{"compound": "ordered Ga0.5Al0.5P", "space_group": "P-4m2", "method": "DFT (PBEsol)", "cell volume per atom [Å³ per atom]": 20.3}
{"compound": "Al4PAs2Sb", "space_group": "R3m", "system": "+1% uniaxial strain along [0001], other dimensions held", "method": "MACE-MPA-0 (machine-learned potential)", "remark": "without LO-TO splitting", "maximum zone-center phonon frequency (no LO-TO splitting) [1/cm]": 400}
{"compound": "ordered Sn0.5Si0.125Ge0.375", "space_group": "Cm", "system": "+3% biaxial strain parallel to (001), zero out-of-plane strain", "method": "DFT (PBEsol)", "computed VBM–CBM gap [eV]": 0.00}
{"compound": "Ca2Zn3O5", "space_group": "Immm", "method": "rigid-ion Morse (force field)", "cell volume per atom [Å³ per atom]": 11.5}